Compound & Space group & Case & Method & Remark & Result \\
\hline
Y6ScGaN8 & P2/m & - & WC & doubtful: it includes the strain energy of another functional's geometry & ΔEf -1.62 eV per atom \\
C2H9N11O8 & C2/c & pressure: 1.5 GPa & r2SCAN+rVV10 & - & reciprocal of the direction-averaged inverse hole effective mass 4.176 m_0 \\
mercury telluride (HgTe) & P6_3/mmc & pressure: 0.5 GPa & optB86b-vdW & doubtful & average electron speed at the Fermi level 3.221 10⁵ m/s \\
ZnY2GeN4 & I-42m & - & GGA-PBEsol & - & mean atomic volume 14.5 A^3/atom \\
strontium magnesium iron oxide (Sr3MgFe2O9) & P-3m1 & (0001) biaxial strain, ε = -3% & PBEsol+U & - & maximum local spin moment 2.996 μB \\
palladium copper telluride (PdCu2Te6) & P-31m & (0001) biaxial strain, ε = +1.5% & r2SCAN-L & - & density of states N(E) averaged over approximately EF ± 0.2 eV 0.544 states/eV per atom \\
Ag8Ga intermetallic & I4/mmm & - & r2SCAN+SOC & doubtful & density of states N(E) averaged over approximately EF ± 0.2 eV 0.285 states/eV per atom \\
Mg2MnIBr5 & Cm & AFM, alternating (010) planes & rVV10 & - & net magnetic moment μ 0.00 μB per atom \\
uranium copper phosphide (UCuP2) & I4/mmm & (001) biaxial strain, ε = +4.5% & GGA-PBEsol & - & computed VBM–CBM gap 0.00 eV \\
NiAs-type NbS & P6_3/mmc & -3% [1-100] uniaxial strain & GGA-PBEsol & - & density of states N(E) averaged over approximately EF ± 0.2 eV 0.642 states/eV per atom; average electron speed at the Fermi level 5.331 10⁵ m/s; elastic strain energy 7.641 meV/atom; uniaxial stress (+ tensile, − compressive) -5.675 GPa \\
potassium oxide (K2O) & R-3m & - & MACE-MPA-0+D3(BJ) (machine-learned potential) & without LO-TO splitting & highest Γ-point phonon frequency 291 cm⁻¹ \\
beta-InSe & P63/mmc & - & r2SCAN+D3(BJ) & - & mean atomic volume 29.7 A^3/atom \\
MnInAl2 intermetallic & I4/mmm & - & HSE & - & computed VBM–CBM gap 0.00 eV \\
tungsten silicide (WSi2) & Pnma & - & GGA-PBEsol & - & density of states N(E) averaged over approximately EF ± 0.4 eV 0.106 states/eV per atom \\
silver ruthenium nickel carbide (AgRuNi2C) & P4/mmm & with the lattice vectors of MgRuNi2C & r²SCAN & - & computed VBM–CBM gap 0.00 eV \\
Fe3Zn & I4/mmm & - & DFT-LDA & - & density of states N(E) averaged over approximately EF ± 0.2 eV 0.935 states/eV per atom; average electron speed at the Fermi level 2.467 10⁵ m/s; spin polarisation of the electronic states near the Fermi level -9.89 %; maximum local spin moment 2.263 μB \\